Simulation summary

Task: estimate the rev-vdW-DF2 result for CO2 adsorbed on Si-terminated tetragonal MoSi2(112) precovered with 7.3 O per nm² (1.24 nm² cell) (remark: the surface itself rearranges; the layer rearranges into a lower form than its reference; the layer has a lower arrangement that the search missed; may include a further rebuilding of the surface).
Answer: shortest C–Mo bond length between adsorbate and surface 2.13 Å, shortest C–Si bond length between adsorbate and surface 2.28 Å and largest O-C bond length inside the adsorbate 1.35 Å